Calculated properties

When Rh3NiB2 in C2/m is calculated with HSE06, the density of states within about 0.4 eV of the Fermi level is 0.412 states/eV per atom. When a neutral Si vacancy (next to 2 Ir, 5 Ni and 6 Si) in IrNi3Si4 in R3 (32-atom cell) is calculated with PBEsol, the density of states within about 0.4 eV of the Fermi level is 0.335 states/eV per atom. We ran HSE06+D3(BJ) on Sn4S3SeTe4 in P3m1 and found that its density of states within about 0.4 eV of the Fermi level is 0.155 states/eV per atom. When the neutral point defect V(Ti) in titanium tantalum nitride (Ti3TaN) in #221 (periodic cell with 40 atoms) is calculated with GAM, the density of states within about 0.4 eV of the Fermi level is 0.791 states/eV per atom. When the point defect Bi(Nb) (site 2 of 2) in hafnium zirconium niobium nitride (Hf3Zr2Nb2N7) in #160 (25% Bi doping) is calculated with PBEsol, the density of states within about 0.4 eV of the Fermi level is 0.321 states/eV per atom. When Sc2Ir6B in Fm-3m is calculated with r²SCAN (remark: doubtful), the density of states within about 0.4 eV of the Fermi level is 0.410 states/eV per atom. We ran r2SCAN+SOC on the neutral point defect V(Ga) in AsGaInN in #25 (periodic cell with 32 atoms) and found that its density of states within about 0.4 eV of the Fermi level is 0.192 states/eV per atom. When Lu substituting for Mo in γ-MoC in P-6m2 (1 in 18) is calculated with r²SCAN, the density of states within about 0.4 eV of the Fermi level is 0.327 states/eV per atom.